Task: estimate the SevenNet-0 (machine-learned potential) result for trigonal KAsSeO6 [No. 149] (remark: without LO-TO splitting).
Answer: highest-frequency Γ mode without LO–TO splitting 693 1/cm